Calculated properties

Compound  Space group  System  Method  Remark  Result
CaHfS3  Pnma  Hf on Ca's site  r2SCAN with HSE06 band edges  -  number of unpaired electrons (q = +2) 0.00; number of unpaired electrons (q = +1) 1; number of unpaired electrons (q = 0) 0.00
tetragonal Ba5Sr4In4  I4/m, no. 87  (110) slab, Ba-terminated, with In beneath  r²SCAN  -  electron work function 2.3 eV
tetragonal CuInGeSe4  I-4, no. 82  Ge_In defect, defect formation energy minimized over growth conditions  r2SCAN+rVV10 with HSE06 band edges  -  formation energy (EF = Eg/2) 0.56 eV
HgCdO2  R-3m  Cd on Hg's site, in equilibrium with the phases into which the crystal would decompose  r2SCAN with HSE06 band edges  -  defect formation energy ΔHD,q (q = 0, EF = EV) 1.10 eV
argutite (GeO2)  -  (N_O–N_O) defect complex  r²SCAN  -  ΔE relative to the closest pair (lowest found, q = -2, d = 3.76 Å) 0.07 eV; ΔE relative to the closest pair (lowest found, q = -2, d = 3.82 Å) 0.15 eV; ΔE relative to the closest pair (lowest found, q = -2, d = 4.3 Å) -0.01 eV; ΔE relative to the closest pair (lowest found, q = -2, d = 4.41 Å) 0.02 eV
tetragonal Ag2InGaSe4  I-4, no. 82  v_Se defect  DD-RSH-CAM  -  E(2+/0) - E_VBM 0.76 eV; E_CBM - E(2+/0) 0.84 eV; E(0/-) - E_VBM 1.54 eV; E_CBM - E(0/-) 0.06 eV
y-Y2Si2O7  -  (001) slab, terminated by 2 O, with Si beneath, from the bulk band edges  r²SCAN  -  electron affinity (EA) 2.4 eV
triclinic K3AlAs2  P-1, no. 2  As_Al defect, Wyckoff 2i, x = 0.43, y = 0.28, z = 0.08, growth conditions giving the defect its lowest formation energy  r2SCAN+rVV10 with HSE06 band edges  further charges may be stable  defect formation energy ΔHD,q (q = 0, EF = EV) 0.47 eV; defect formation energy ΔHD,q (q = -1, EF = EV) 1.62 eV; defect formation energy ΔHD,q (q = -2, EF = EV) 2.64 eV
orthorhombic Y2S3  Pnma, no. 62  (101) slab, S-terminated, with S and YS beneath, from the bulk band edges  HSE  -  electron affinity (EA) 5.1 eV
orthorhombic Y3AsO6  Cmc2_1, no. 36  (110) slab, O-terminated, with As beneath, from the bulk band edges  HSE  -  electron affinity (EA) 1.0 eV
Ba2Ca(BO3)2  C2/m  N on O's site, site 8j at 0.02 0.28 0.27, in the growth that favours it most  r2SCAN with HSE06 band edges  -  formation energy (EF = Eg/2) 1.75 eV
orthorhombic RbLaSiS4  Pnma, no. 62  v_Rb^0 defect, in the rubidium-rich limit  r2SCAN+rVV10  -  defect formation enthalpy ΔHf 4.6 eV
tetragonal Nb5Sb4  I4/m, no. 87  (310) slab, terminated by Sb (out of NbSb), with Nb, Sb, Nb (out of NbSb) and Nb beneath  r²SCAN  -  electron work function 4.7 eV
AgCuHgGeS4  I-4  S vacancy  r2SCAN with HSE06 band edges  further charges may be stable  E(0/-) - E_VBM 1.02 eV; E_CBM - E(0/-) 0.02 eV
trigonal ScHf3C2S2  P3m1, no. 156  v_C^0 defect, 1c position, (x, y, z) = (2/3, 1/3, 0.9), carbon-rich regime  r²SCAN  -  defect formation enthalpy ΔHf 3.0 eV
triclinic As2Se3  P-1, no. 2  Al_As defect, Wyckoff 2i, x = 0.39, y = 0.69, z = 0.67, growth conditions giving the defect its lowest formation energy  r2SCAN+rVV10 with HSE06 band edges  further charges may be stable  formation energy (EF = Eg/2) 1.41 eV
rhombohedral CdZnTeSe  R3m, no. 160  (11-20) slab, CdZnTeSe-terminated, with CdZnTeSe beneath, from the bulk band edges  HSE  -  electron affinity (EA) 4.2 eV
orthorhombic VAu2  Immm, no. 71  (011) slab, terminated by a half-occupied layer of V, with Au beneath  r²SCAN  -  surface energy σ 1.8 J m⁻²
AgPtF6  P-1  (112) surface, ending in F over F and 4 F  r²SCAN  -  average surface stress (fxx + fyy)/2 (positive in tension) 1.0 N/m
WO3  P21/c  interstitial Fe, in the growth that favours it most  r2SCAN with HSE06 band edges  further charges may be stable  defect formation energy ΔHD,q (q = +4, EF = EV) -8.01 eV; defect formation energy ΔHD,q (q = +3, EF = EV) -7.13 eV; defect formation energy ΔHD,q (q = +2, EF = EV) -4.61 eV; defect formation energy ΔHD,q (q = +1, EF = EV) -1.84 eV
monoclinic CoNb2Se4S2  C2/m, no. 12  -  r2SCAN+rVV10  -  energy cost of exfoliation per unit area (ΔE_exf) 22.9 meV/Å²; exfoliation energy 78 meV/atom; density of states D(EF) of the free-standing layer 0.12 per eV per atom; monolayer work function 5.62 eV; net magnetic moment of the monolayer 0.68 μB per formula unit
orthorhombic CaWON2  Pmc2_1, no. 26  (010) slab, O-terminated, with Ca beneath  r²SCAN  -  average surface stress (fxx + fyy)/2 (positive in tension) 1.4 N/m
tetragonal TaVO4  I4_1md, no. 109  (100) slab, O-terminated, with TaVO2 beneath, from the bulk band edges  HSE  -  electron affinity (EA) 4.4 eV
hexagonal Pt2Si3  P6_3/mmc, no. 194  (10-10) slab, terminated by a half-occupied layer of Si, with PtSi beneath  r²SCAN  -  shift of the outer Si atoms toward the vacuum, relative to the slab midplane -0.45 Å
monoclinic InGaZnO4  P2/m, no. 10  (v_O–H_i) defect complex, ordered alloy  HSE  v_O–H_i(+3) may not be converged  metastable E(3+/2+) - E_VBM 2.56 eV; metastable E_CBM - E(3+/2+) 0.42 eV
ZnAl2S4  Fd-3m  Zn on Al's site, in the growth that favours it most  r2SCAN with HSE06 band edges  further charges may be stable  formation energy (EF = Eg/2) 0.73 eV
monoclinic Sr2VN3  C2/c, no. 15  H_i defect  HSE  further charges may be stable  E(+/-) - E_VBM 2.11 eV; E_CBM - E(+/-) 0.43 eV
tetragonal Pd5SnP  P4/mmm, no. 123  (100) slab, Pd2Sn-terminated, with Pd3P beneath  r²SCAN  -  electron work function 4.3 eV
CsTmZnTe3  Cmcm  Tm on Cs's site  HSE  further charges may be stable; 4f levels left out  E(2+/+) - E_VBM 1.31 eV; E_CBM - E(2+/+) 0.78 eV; E(+/0) - E_VBM 1.70 eV; E_CBM - E(+/0) 0.39 eV
monoclinic YOF  P2_1/c, no. 14  F_O defect  HSE  further charges may be stable  E(+/-) - E_VBM 5.63 eV; E_CBM - E(+/-) 1.02 eV
polar orthorhombic HfO2  -  Ag_i diffusion, singly positive  RPA+ on HSE06's orbitals  this method missed its lab check  Em along [0 0 1] 1.29 eV
monoclinic GeAsTe3  P2_1/m, no. 11  (001) slab, terminated by a half-occupied layer of As, with Te beneath and, on the other side, terminated by a half-occupied layer of As, with 2 Te beneath  r2SCAN+rVV10  -  mean surface energy γ 0.38 J m⁻²; mean tensile surface stress τ (in-plane average) 0.4 N/m